First-principles data

Crystal  System  Functional  Remark  Transition-state energy relative to that on the clean surface, both referenced to the gas phase [eV]
Ir(acac)3* → Ir(acac)2* + acac* on Si-precovered Ir(111) (7.4 Si/nm²)  1.61 nm² cell, acac: acetylacetonate  RPBE//rev-vdW-DF2  the clean surface was searched harder than the layer; DFT didn't follow the whole path; the clean surface's value is doubtful  -1.67
MoCl4* + Al* → MoCl3* + AlCl* on Mo(321) (5.4 Al/nm² precoverage)  slab cell with a surface area of 1.11 nm²  optB88-vdW//rev-vdW-DF2  the same calculation in rev-vdW-DF2 missed its lab check on clean surfaces' barriers; the clean surface was searched harder than the layer; only an estimate, as no saddle converged  1.96
reaction Rh(hfac)(CO)2* + O* → Rh(hfac)(CO)* + CO2* on Rh(211) precovered with 5.6 O per nm²  1.78 nm² cell, hfac: hexafluoroacetylacetonate  RPBE//rev-vdW-DF2  the barrier may be too high, as the path starts above the reactants' lowest state; the clean surface's value is doubtful; the barrier may be too low, as DFT didn't follow the whole path; it binds differently on the clean surface; the clean surface's cell may differ in width  3.08
reaction O2* → 2 O* on Si-terminated Mo3Si(110) precovered with 17.0 O per nm²  slab cell with a surface area of 1.35 nm²  r2SCAN+rVV10//rev-vdW-DF2  the same calculation in rev-vdW-DF2 missed its lab check on clean surfaces' barriers; the layer has a lower arrangement that the search missed; the surface itself rearranges; counts from the reactant's rearranged layer; the search may have missed a lower arrangement of the layer; may include a further rebuilding of the surface; the clean surface's value is doubtful  -0.43
reaction Ni(CH2CHCH2)(Cp)* → Ni(cyclo[CCHCHCHCH])(CH2CHCH2)* + H* on Ni-terminated δ-Ni2Si(100) (axes b < a < c) precovered with 3.8 Cl per nm²  slab cell with a surface area of 1.05 nm²  rev-vdW-DF2  this method missed its lab check on clean surfaces' barriers; the layer rearranges into a higher form than its reference, and a lower one may exist; it binds differently on the clean surface  0.80
Ru(acac)2(CO)2* → Ru(CH3C(O)CHC(CH2)O)(acac)(CO)2* + H* (acac = acetylacetonate) on Ru(10-15) with a preadsorbed NH layer of 5.9 per nm²  1.69 nm² cell, acac: acetylacetonate  r2SCAN+rVV10//rev-vdW-DF2  the same calculation in rev-vdW-DF2 missed its lab check on clean surfaces' barriers; the search may have missed a lower arrangement of the layer; it binds differently on the clean surface  1.89
reaction Co(acac)3* → Co(acac)2* + acac* on Si-terminated CoSi2(111) precovered with 4.0 Si per nm²  1.49 nm² cell, acac: acetylacetonate  rev-vdW-DF2  this method missed its lab check on clean surfaces' barriers; DFT didn't follow the whole path; it binds differently on the clean surface; the clean surface's cell may differ in width; the clean surface's value is doubtful  -0.84
reaction NiCp2* → Ni(Cp)* + (Cp)* on Ni/Si-terminated NiSi(111) precovered with 5.2 CH3 per nm²  slab cell with a surface area of 1.54 nm²  optB88-vdW//rev-vdW-DF2  the same calculation in rev-vdW-DF2 missed its lab check on clean surfaces' barriers; a lower path, on which other bonds change too, may exist; DFT didn't follow the whole path; the saddle is mainly another motion than the bond's breaking; the clean surface's value is doubtful  1.78